Ta10FeCo (I4/mmm)
functional: GGA-PBEsol
net spin moment: 0.00 Bohr magnetons per atom

FeCSi (C2/m), spins ferromagnetic
functional: r²SCAN
formation energy from the elements: 0.38 eV atom⁻¹

Cd2AlIn3Se8 (R-3m, rhombohedral)
functional: BEEF-vdW
remark: doubtful: it includes the strain energy of another functional's geometry
formation energy from the elements: -0.56 eV atom⁻¹

L12 Ni3Al, under biaxial strain of -2% in the (001) plane
functional: r²SCAN
volume: 10.8 Å^3/atom

ScAgMo2O8 (P-3m1)
functional: r²SCAN
volume: 15.6 Å^3/atom

CHF3 (P63, hexagonal), under 3 GPa
functional: SCAN
remark: doubtful
directionally averaged hole effective mass (harmonic mean): 7.123 mₑ

Ni5SnS2 (I4/mmm, tetragonal), lattice fixed to that of Ni5GeS2
functional: N12
near-Fermi-level density of states (DOS, window half-width ≈ 0.2 eV): 0.578 states/eV per atom

Lu2S3 (R-3m, rhombohedral)
functional: r2SCAN+D3(BJ)
average electron effective mass: 0.58 mₑ

Hf3Nb3Pt2 (Pmm2, orthorhombic), -1.5% uniaxial strain parallel to [010]
functional: PET-OMAD-S (machine-learned potential)
elastic strain energy: 3.080 meV atom⁻¹
uniaxial stress σ (positive in tension): -3.719 GPa

SrCa3Ir2Ag2N2 (Pmma)
functional: HSE
remark: doubtful: it includes the strain energy of another functional's geometry
formation energy from the elements: -0.52 eV atom⁻¹

C14H8AgP6O2 (P-1, triclinic), under 3 GPa
functional: BEEF-vdW
near-Fermi-level density of states (DOS, window half-width ≈ 0.4 eV): 0.101 states/eV per atom

CsTlTcFCl5 (P42mc, tetragonal)
functional: r²SCAN
ρ: 4.275 g/cm^3
average nearest-neighbor distance ⟨dNN⟩: 2.497 Å
a: 7.166 Å
lattice constant c: 9.552 Å

VMoS2Se2 (R3m, rhombohedral), under biaxial strain of -0.8% in the (0001) plane
functional: PBEsol+DMFT
largest lasting magnetic moment of any d shell in the paramagnetic regime: 0.502 μB
largest unscreened (instantaneous) d-shell local moment: 1.840 μB
mass enhancement factor: 1.474

CoRh2Pd2 (I4/mmm, tetragonal)
functional: r²SCAN
near-Fermi-level density of states (DOS, window half-width ≈ 0.2 eV): 0.992 states/eV per atom
spin polarization ratio near the Fermi energy: -43.25 %
largest local magnetic moment (spin contribution): 2.213 μB

RbRaF6 (P-3, trigonal)
functional: HISS
remark: doubtful: the cells may differ in a second way, such as a distortion that only some of them made, so their differences needn't come from the stated change
near-Fermi-level density of states (DOS, window half-width ≈ 0.4 eV): 0.526 states/eV per atom

PdCu (Pmmn, orthorhombic), lattice fixed to that of PdAg
functional: r²SCAN
bulk modulus B0: 53 GPa

Al2Pt3Cu2 (R3m, rhombohedral)
functional: PET-OMat-S (machine-learned potential)
lowest q = 0 optical phonon frequency ν_opt (minus sign if imaginary): 38.03 cm^-1

ZrV2Te4 (Cm, monoclinic)
functional: HSE
calculated energy gap: 0.17 eV

Mg2LaPt (Cmcm, orthorhombic)
functional: BEEF-vdW
volume: 24.0 Å^3/atom

SrMoO3 (Imma), -0.75% uniaxial strain along [001]
functional: GGA-PBEsol
largest Mo–ligand distance in the first coordination shell: 1.978 Å
average Poisson strain: 0.265 %

ZrFe5B2 (Immm, orthorhombic)
functional: PBEsol+DMFT
largest lasting magnetic moment of any d shell in the paramagnetic regime: 1.410 μB
largest unscreened (instantaneous) d-shell local moment: 2.149 μB

UBi2O6 (P-3m1), +2% biaxial strain in the (0001) plane
functional: HSE
average electron effective mass: 3.56 mₑ

B20 CoGe (P213)
functional: vdW-DF2
volume: 14.1 Å^3/atom

LiAlO2 (P63/mmc, hexagonal)
functional: MS-B86bl
average electron effective mass: 0.47 mₑ

Ga2AlN3 (Cm, monoclinic), 50% unlike-species pairs, Cm ordering
functional: GGA-PBEsol
formation energy from the elements: -0.92 eV atom⁻¹

KScTe2 (R-3m), on the lattice of RbScTe2
functional: HSE
calculated energy gap: 1.64 eV

Cu2B2S3Se (Pc, monoclinic), -1.5% uniaxial strain parallel to [100]
functional: r²SCAN
median photon energy hν for optical transitions: 5.693 eV
elastic strain energy: 1.804 meV atom⁻¹
uniaxial stress σ (positive in tension): -2.560 GPa

Ga3AlBSb5 (R3m), +3% biaxial strain in the (0001) plane
functional: GGA-PBEsol
near-Fermi-level density of states (DOS, window half-width ≈ 0.2 eV): 0.061 states/eV per atom
elastic strain energy: 17.16 meV atom⁻¹
mean in-plane normal stress in the tension-positive convention: 3.288 GPa

Ga3AlSe2S2 (P3m1, trigonal), +2.4% axial strain along [1-100] at fixed cross-section
functional: rev-vdW-DF2
directionally averaged hole effective mass (harmonic mean): 0.353 mₑ
elastic strain energy: 3.765 meV atom⁻¹
uniaxial stress σ (positive in tension): 2.270 GPa

Ta4Co7Ag (R-3m, rhombohedral), -1% uniaxial strain parallel to [1-100]
functional: r²SCAN
net spin moment: 0.94 Bohr magnetons per atom

ZrGeO4 (P4/nbm), +1% biaxial strain in the (001) plane
functional: rigid-ion Morse (force field)
elastic strain energy: 3.381 meV atom⁻¹
mean in-plane normal stress in the tension-positive convention: 5.103 GPa

In6AlSb7 (R3m, rhombohedral)
functional: PBEsol+D3
volume: 33.7 Å^3/atom